DFT results

Compound	Space group	Method	Electrons per atom (filled shells, S 3p)	Band centre from the valence band top (filled shells, S 3p) [eV]
Cd5TeS4	I-4m2, #119	r2SCAN+rVV10	5.2	-2.63